Compound & Space group & System & Method & Remark & γ_surf [J m-2] \\
\hline
(010)-oriented LiAg₃Pd₂H₄ surface & Amm2 & 9.2 Å thick film & PBEsol & - & 0.8 \\
(110)-oriented CsCl-type MgAu surface & - & 14.0 Å thick film & PBEsol & doubtful: it includes the strain energy of another functional's geometry & 1.0 \\
(010)-oriented PdSeS surface & P2₁/c & 11.5 Å thick film & PET-OMAD-S (machine-learned potential) & - & 0.6 \\
CoAuIn2Al2 & R-3m & (11-20) surface, 8.4 Å film & PBE & - & 1.0 \\
rock-salt LiBr & Fm-3m & (001) surface, 10.8 Å film & PET-OMat-S (machine-learned potential) & - & 0.1 \\
CuPt-ordered Ga2PAs & R3m & (11-20) surface, 11.8 Å film & r2SCAN & - & 0.8 \\
(10-10)-oriented NiAs-type SnCu surface & P6₃/mmc & 3.6 Å thick film & PBEsol & - & 0.8 \\
(100)-oriented NbTi surface & Cmmm & 6.4 Å thick film & LDA & doubtful: it includes the strain energy of another functional's geometry & 2.5 \\
Ga2AlP2As & P3m1 & (11-20) surface, 5.9 Å film & PBE & - & 0.8 \\
(100)-oriented ordered Zr₀.₄Ti₀.₆N surface & C2/m & 4.5 Å thick film & SevenNet-l3i5 (machine-learned potential) & - & 2.5 \\
(110)-oriented monoclinic sodium hydroxide surface & - & 9.4 Å thick film & MS2 & doubtful: it includes the strain energy of another functional's geometry & 0.2 \\
HfZrC2 & P4/nmm & (100) surface, 9.8 Å film & PET-OMAD-S (machine-learned potential) & - & 3.5 \\